When MnCo2NiAl4 (Cmmm) (Cmmm order with 71% unlike pairs) is calculated with revPBE, the net spin moment is 0.11 μB/atom.

When a two-dimensional (2D) nanosheet of VSSe (strained +0.5% along both in-plane axes) is calculated with HSE06, the net spin moment is 0.33 μB/atom.